Computed values

According to r²SCAN+rVV10, Mo/GaAs(110) (single adatom, bare surface) (remark: functionals disagree on its spin) has an adatom–Ga bond length (shortest) at the lowest-barrier diffusion transition state of 2.53 Å, a z$_{TS}$ − z$_{top}$(clean) for the lowest-barrier hop of 0.08 Å, a Bader charge at the saddle point of the lowest-barrier hop of 0.58 e and a Hirshfeld spin moment (absolute value) of the diffusing adatom at the top of the lowest hopping barrier of 3.41 μB.
At the r²SCAN+rVV10 level, O/GaN(10-10) (single adatom, bare surface) (remark: the program warned about an electronic state) shows an adatom–Ga bond length (shortest) at the lowest-barrier diffusion transition state of 1.81 Å, a z$_{TS}$ − z$_{top}$(clean) for the lowest-barrier hop of 1.66 Å, a Bader charge at the saddle point of the lowest-barrier hop of -0.71 e and a Hirshfeld spin moment (absolute value) of the diffusing adatom at the top of the lowest hopping barrier of 0.77 μB.